RPBE on rescaled r2SCAN geometries predicts that a free-standing 1.19 nm thick (111) film of ZrN (Fm-3m) (9 atomic layers, both faces Zr-terminated) (remark: not checked against measurements) has an excess energy with respect to bulk at 0 K with metallic zirconium as the reference for surplus atoms of 0.211 eV per atom and an excess energy per unit nominal surface area at 0 K with metallic zirconium as the reference for surplus atoms of 1.65 J m⁻².